{"compound": "gaseous SnHMe3⁺", "system": "doublet, cation of: hydridotrimethyltin", "method": "ωB97X-D3(BJ)", "largest C–Sn–H bond angle [°]": 118}